DFT results

Calculations on FeMnSiO₄ in P2₁2₁2₁ with DFT (r2SCAN) yield a largest atomic spin magnetic moment of 4.540 μB.
Calculations on AgHgPd₂ in C2/m with DFT-PBE (remark: without LO-TO splitting) yield a top zone-centre optical mode of 182 1/cm.
With DFT-PBE, we obtain for TiSnBa₂O₆ in P4/mmm (sheared by +1.5% between the [100] and [001] axes) an average electron effective mass of 0.38 m_e.
With MACE-MPA-0 (machine-learned potential), we obtain for SnGe₂O₆ in P1 (P1 ordering, 67% unlike pairs) a relative energy taking the C2 atomic ordering with 67% unlike-species pairs as zero of 0.001 meV atom⁻¹.
With DFT-PBEsol, we obtain for Sn₂HfSiO₈ in Cmmm ((001) plane strained biaxially by +3%, remaining dimensions unchanged) an average electron effective mass of 0.27 m_e.
With MACE-MPA-0 (machine-learned potential), we obtain for Nb₂V₂ZrN₅ in Imm2 (remark: without LO-TO splitting) a top zone-centre optical mode of 529 1/cm.
With HSE06@PBE, we obtain for Au₃Rb₃Sb₂ in R3̄m (uniaxial strain ∥ [0001]: -2.25%, transverse dimensions constant) a calculated Eg^dir of 1.616 eV.
Calculations on zinc-blende BP in F-43m (+3% biaxial strain in the (001) plane) with DFT-PBE yield a strain energy of 22.80 meV atom⁻¹ and a mean biaxial stress (tension positive) of 10.30 GPa.